DFT results

At the LDA level, AgZnGaS3 (Cm) (+2% biaxial strain in the (001) plane) (remark: doubtful) shows a directionally averaged hole effective mass (harmonic mean) of 1.226 m₀. According to TASK, Al2SSe2 (Immm) (remark: doubtful) has a directionally averaged hole effective mass (harmonic mean) of 0.513 m₀. According to r²SCAN, ZrTi2Pt3Si3 (P3m1) (+1% biaxial strain in the (0001) plane) has a directionally averaged hole effective mass (harmonic mean) of 0.621 m₀, a strain energy per atom of 3.319 meV/atom and an average in-plane stress (tensile positive) of 3.102 GPa. At the TASK level, Li₂MoSe₄ (Fd-3m) shows a directionally averaged hole effective mass (harmonic mean) of 0.477 m₀.